First-principles data

| Formula | Space group | Functional | Remark | Formation energy [eV/atom] |
|---|---|---|---|---|
| K₂Li₂SnTe₄ | C222 | rev-vdW-DF2 | - | -0.8 |
| Sb₂O₂Te | I4/mmm | PBEsol | - | -0.8 |
| ilmenite-type calcium metaplumbate | - | TM | - | -1.9 |
| LaNi3ZnAl | P2/m | PBEsol | - | -0.4 |
| NaInS₂ | P-3m1 | WC | - | -1.0 |
| InGa3Te2S2 | P3m1 | r²SCAN+D3(BJ) | - | -0.5 |
| Ca₂RuZn₆ | P-3m1 | optB88-vdW | - | -0.3 |
| Mg₂Cd₂Te₃S | Pm | PBEsol | - | -0.6 |
| Cd₄Se₃Te | Pmmm | r²SCAN | - | -0.6 |
| WMoN₂ | Amm2 | LDA | doubtful: it includes the strain energy of another functional's geometry | -0.9 |
| Ba₂TiZrO₆ | Amm2 | SevenNet-l3i5 (machine-learned potential) | - | -3.2 |
| Ag₂TiSeTe₂ | Cmc2₁ | r²SCAN | - | -0.5 |
| MgScInAl | Pmmm | AM05 | - | -0.4 |
| YCuSSe | Cmm2 | r²SCAN+SOC | - | -1.5 |
| Si₂SeS₃ | P-3m1 | PET-OMat-S+D3(BJ) (machine-learned potential) | - | -0.6 |
| Ba₂PdGe | Amm2 | r²SCAN | - | -0.7 |
| MgPt₂In | Cmcm | PBEsol | - | -0.7 |
| KYO₂ | P6₃/mmc | r²SCAN | - | -3.0 |
| Ti₄InSnC₂ | P-6m2 | PET-MAD-S 1.6 (machine-learned potential) | - | -0.8 |
| MnRuAl | P4/nmm | PBEsol | - | -0.3 |
| BaMgPtGe₂ | I-4m2 | r²SCAN | - | -0.7 |
| HfPdAgCd | F-43m | r²SCAN | - | -0.3 |
| HfTa₃Pd₂Sb₆ | Fmm2 | PBEsol | - | -0.3 |
| MoPt₃Zn₂ | P4/mmm | HSE06 | - | -0.6 |